Ra2YMoO6 (Fm-3m), (110) surface, 6.0 Å film by HSE06 → calculated energy gap 0.00 eV
CuAsTe3 (Cmc21), (100) surface, 8.5 Å film by HISS → ionization energy 5.21 eV
Ba$_{6}$Ni$_{2}$SiO$_{7}$ (P1), distant dopant pair by r²SCAN0 → calculated largest E$_{g}$ near the Fermi energy 2.213 eV, calculated energy gap between occupied and unoccupied states 2.213 eV, total magnetization of the cell 6 Bohr magnetons, largest atomic spin magnetic moment 1.624 Bohr magnetons
SrPt3Ga2 (P6/mmm), neutral Sr-on-Ga antisite, 36-atom cell by r²SCAN → mean outward relaxation of the nearest neighbours around the defect 0.196 angstrom, largest displacement of a host atom 0.219 angstrom
Hf$_{3}$P(010) surface (Cmcm), 15.4 Å thick layer by r²SCAN → surface energy 2.05 J/m^2
Sc2HfZn6 (P6/mmm) by AM05 → density of states within about 0.4 eV of the Fermi energy 0.687 states/eV per atom
BaCuSF(100) surface (P4/nmm), 4.0 Å thick layer by PBEsol → surface energy 0.62 J/m^2
KCNS (Pbcm), neutral S vacancy, 32-atom cell, from the pure elements by PBEsol → formation energy 1.39 eV